Calculated properties

Q: What does DFT-r2SCAN give for a hydroxyl's H at interstitial H (charge +1) in amorphous InGaZnO4 of low density (4.75 g/cm³) (remark: such values missed their lab check, which had only other elements; a learned potential made the glass; some sites aren't minima in HSE06; some sites include a lasting rearrangement of the glass)?
A: The average absolute value of C_Q(²H) across the 3 O–H sites whose O has 2 In and 1 Ga bonded neighbors is 0.237 MHz, the average absolute value of C_Q(²H) across the 3 O–H sites whose O has 2 In and 1 Zn bonded neighbors is 0.280 MHz, the size of the quadrupole coupling C_Q of ²H (mean over the 3 sites where its O is bonded to 3 In) is 0.245 MHz, the average absolute value of C_Q(²H) across the 3 O–H sites whose O has 1 In and 1 Ga bonded neighbors is 0.281 MHz, the size of the quadrupole coupling C_Q of ²H (mean over the 3 sites where its O is bonded to 1 In, 1 Ga and 1 Zn) is 0.257 MHz and the average absolute value of C_Q(²H) across the 7 O–H sites whose O has 1 In and 2 Zn bonded neighbors is 0.240 MHz.